{"compound": "Heusler TiRu2Sn", "space_group": "Fm-3m, No. 225", "method": "DFT (r2SCAN)", "remark": "doubtful: the gap is so narrow that the bands may be crossed or inverted", "calculated minimum direct band gap [eV]": 0.230}